rammelsbergite (nickel diarsenide) (Pnnm), (100) facet, thickness t = 7.1 Å by PBEsol => density of electronic states g(E) within roughly 0.2 eV on either side of the Fermi level 0.496 states/eV per atom
tetragonal CSi3 (P-4m2), point defect C_i^{0}, in the silicon-rich limit, using a cell of 32 atoms by PBE+D3 (remark: doubtful: it includes the strain energy of another functional's geometry) => ΔEf 0.1 eV